DFT results

| Crystal | Symmetry | Case | Functional | Result |
|---|---|---|---|---|
| α-SnO | P4/nmm | +1.5% biaxial strain in the (001) plane | PBE+D3(BJ) | strain energy 3.882 meV atom⁻¹; mean in-plane normal stress in the tension-positive convention 2.345 GPa |
| monoclinic In5AlP6 | Cm | -1% uniaxial strain along [001] | MACE-MPA-0 (machine-learned potential) | strain energy 0.701 meV atom⁻¹; tension-positive uniaxial stress -0.881 GPa |